{"compound": "monoclinic HfO2(010) sandwiched between TiN(001) electrodes with an excess of 7.5 O atoms/nm²", "system": "Hf atom (bonded to 6 O at 2.06 to 2.19 Å; 2.5 Å from the defect's centre; 3.0 Å into the monoclinic HfO2(010) from the electrode's outer plane) at C on O's site (1.0 Å outside the electrode's outer plane) in a stack", "method": "r2SCAN", "remark": "one small model of the interface; includes a wider rearrangement of the stack; atoms move off their sites", "ground-state net Bader charge on the hafnium atom [e]": 2.66, "electron gain on the core-hole atom in bands within about 1 eV of the Fermi level": 0.19}